Sr2CdBiSb (Cmc21); DFT-PBEsol; volume: 33.2 Å³/atom
Mg6Bi2N (Fm-3m), (111) surface, 20.8 Å film; DFT-PBEsol; surface formation energy: 0.57 J/m^2
Ge7Si9 (Cm, monoclinic), neutral silicon vacancy (V_Si) (site 7 of 9), Ge-rich limit, 48-atom supercell; PET-OMat-S (machine-learned potential); E_f: 3.45 eV
Ca4Bi4O8IBr3 (Cm, monoclinic); DFT-r2SCAN; average electron effective mass: 0.65 m_e
Hf4S3Se3Te2 (P3m1), neutral Hf vacancy (site 1 of 4), 36-atom cell, from the pure elements; DFT (LDA) (remark: doubtful: it includes the strain energy of another functional's geometry); E_f: 7.30 eV
Sc3RhCo2 (P4/mmm, tetragonal); DFT-r2SCAN; volume: 15.8 Å³/atom
Cd2Hg2ZnS5 (010) surface (Cm, monoclinic), t_film = 8.1 Å; DFT-r2SCAN; CBM depth below vacuum: 4.42 eV
Li4Ba3Bi4 (C2/m), Sb substituting for Bi (6-fold site), 1 in 12; MACE-MPA-0 (machine-learned potential); ΔE_sub: -0.26 eV